* TaWCSi in C2/m, #12: MACE-MPA-0 (machine-learned potential) bulk modulus 258 GPa
* SiGe in P63/mmc: PW91 bulk modulus 71 GPa
* HgSiO3 in R32, #155: SevenNet-l3i5 (machine-learned potential) bulk modulus 168 GPa
* Fe2PdNi in Pmm2, #25: PET-OMat-S (machine-learned potential) bulk modulus 151 GPa
* ordered GaP0.5As0.5 in Pmn21, #31, lattice fixed to that of In2PAs: DFT (r2SCAN) bulk modulus 17 GPa
* CdZn2S3 in P3m1, on the lattice of CdZn2Se3: Stillinger-Weber (force field) bulk modulus 56 GPa
* TiV in I41/amd, #141: MACE-MPA-0 (machine-learned potential) bulk modulus 101 GPa
* ordered CdSe0.25Te0.75 in P4/mmm, #123: PET-OMat-S (machine-learned potential) bulk modulus 46 GPa